Simulation summary

| Crystal | Space group | Method | Remark | Energy of mixing from SnHfGe2O7 and SnHfSi2O7 in the C2 structure [meV/atom] |
|---|---|---|---|---|
| SnHfSiGeO7 | P1, triclinic | HSE06 | doubtful: it includes the strain energy of another functional's geometry | 2.644 |